{"formula": "rock-salt AlN doped with 16.7 at.% Sc (cation basis)", "case": "no applied stress, one SQS realization with cell contents Al40Sc8N48", "xc": "HSE06 on r²SCAN+rVV10 geometries", "remark": "the same calculation in r2SCAN+rVV10 missed its lab check", "relative energy with respect to the wurtzite phase [meV per formula unit]": 204.3}
{"formula": "zb-AlN:La with La on 8.33% of cation sites", "case": "no applied stress, one SQS realization with cell contents Al44La4N48", "xc": "r²SCAN", "remark": "not checked against measurements", "relative energy with respect to the wurtzite phase [meV per formula unit]": 95.3}
{"formula": "zinc blende Al0.67Sc0.33N with Y on 8.33% of the cation sites", "case": "stress-free, one quasi-random Al28Sc16Y4N48 cell", "xc": "PBEsol", "remark": "not checked against measurements", "relative energy with respect to the wurtzite phase [meV per formula unit]": 127.9}
{"formula": "rock-salt Ga0.75Sc0.25N doped with 33.3 at.% Al (cation basis)", "case": "no applied stress, one SQS realization with cell contents Ga20Al16Sc12N48", "xc": "PBEsol", "remark": "the same calculation in r2SCAN+rVV10 missed its lab check", "relative energy with respect to the wurtzite phase [meV per formula unit]": 297.2}
{"formula": "cubic NaCl-structured GaN with anion-site O (12.5% of anion sites) compensated by cation-site vacancies (4.17% of cation sites)", "case": "σ = 0, Ga46N42O6 supercell", "xc": "r²SCAN+rVV10", "remark": "this method missed its lab check", "relative energy with respect to the wurtzite phase [meV per formula unit]": 760.1}
{"formula": "gadolinium-doped Ga0.75Sc0.25N, hexagonal BN-like polymorph with planarity enforced, 16.7% cation-site doping", "case": "no applied stress, one SQS realization with cell contents Ga28Sc12Gd8N48", "xc": "PBEsol", "remark": "not checked against measurements", "relative energy with respect to the wurtzite phase [meV per formula unit]": 158.0}
{"formula": "B/Lu co-doped rocksalt AlN with 8.33% B and 8.33% Lu on the cation sites", "case": "no applied stress, one SQS realization with cell contents Al40B4Lu4N48", "xc": "r²SCAN+rVV10", "remark": "this method missed its lab check", "relative energy with respect to the wurtzite phase [meV per formula unit]": 321.5}
{"formula": "rock-salt ZnO doped with 4.17 at.% Cd (cation basis)", "case": "no applied stress, one SQS realization with cell contents Zn46Cd2O48", "xc": "PBEsol", "remark": "the same calculation in r2SCAN+rVV10 missed its lab check", "relative energy with respect to the wurtzite phase [meV per formula unit]": 220.8}
{"formula": "rock-salt Al0.67Sc0.33N doped with 4.17 at.% Y (cation basis)", "case": "no applied stress, one SQS realization with cell contents Al30Sc16Y2N48", "xc": "PBEsol", "remark": "the same calculation in r2SCAN+rVV10 missed its lab check", "relative energy with respect to the wurtzite phase [meV per formula unit]": 56.2}
{"formula": "erbium-doped GaN, hexagonal BN-like polymorph with planarity enforced, 50% cation-site doping", "case": "no applied stress, one SQS realization with cell contents Ga24Er24N48", "xc": "HSE06 on r²SCAN+rVV10 geometries", "remark": "not checked against measurements", "relative energy with respect to the wurtzite phase [meV per formula unit]": 149.2}
{"formula": "lutetium-doped GaN, hexagonal BN-like polymorph with planarity enforced, 25% cation-site doping", "case": "no applied stress, one SQS realization with cell contents Ga36Lu12N48", "xc": "LDA", "remark": "not checked against measurements", "relative energy with respect to the wurtzite phase [meV per formula unit]": 283.4}
{"formula": "rock-salt Ga0.75Sc0.25N doped with 2.08 at.% Y (cation basis)", "case": "no applied stress, one SQS realization with cell contents Ga35Sc12YN48", "xc": "r²SCAN+rVV10", "remark": "this method missed its lab check", "relative energy with respect to the wurtzite phase [meV per formula unit]": 455.2}
{"formula": "Mg/Hf co-doped rocksalt AlN with 16.7% Mg and 16.7% Hf on the cation sites", "case": "no applied stress, one SQS realization with cell contents Al32Mg8Hf8N48", "xc": "PBEsol", "remark": "the same calculation in r2SCAN+rVV10 missed its lab check", "relative energy with respect to the wurtzite phase [meV per formula unit]": 45.9}
{"formula": "yttrium-doped GaN, hexagonal BN-like polymorph with planarity enforced, 16.7% cation-site doping", "case": "no applied stress, one SQS realization with cell contents Ga40Y8N48", "xc": "HSE06 on r²SCAN+rVV10 geometries", "remark": "not checked against measurements", "relative energy with respect to the wurtzite phase [meV per formula unit]": 360.5}
{"formula": "zb-AlN:La with La on 16.7% of cation sites", "case": "no applied stress, one SQS realization with cell contents Al40La8N48", "xc": "r²SCAN+rVV10", "remark": "not checked against measurements", "relative energy with respect to the wurtzite phase [meV per formula unit]": -3.6}
{"formula": "sphalerite-structure AlN:(Mg,Ta) with 25 at.% Mg and 12.5 at.% Ta relative to all cations", "case": "no applied stress, one SQS realization with cell contents Al30Mg12Ta6N48", "xc": "HSE06 on r²SCAN+rVV10 geometries", "remark": "not checked against measurements", "relative energy with respect to the wurtzite phase [meV per formula unit]": 96.7}